Simulation summary

Compound  Space group  System  Functional  Remark  ω_max(Γ) [cm^-1]  observed
Ag1 Cl2 Cu1  No. 115  at 1 GPa  GFN1-xTB (tight binding)  doubtful: it relaxed to a cell whose proportions differ from the given one's by over 8%; without LO-TO splitting  247  -
Al5 As2 C6 Ga5  No. 156  -  MACE-MPA-0 (machine-learned potential)  without LO-TO splitting  707  -
zinc blende AlP  -  -  DFT (r2SCAN)  without LO-TO splitting  439  zone-centre TO phonon = 54.6 meV (300 K)
In2SbCl  Pmn21  -  PET-OMat-S (machine-learned potential)  without LO-TO splitting  201  -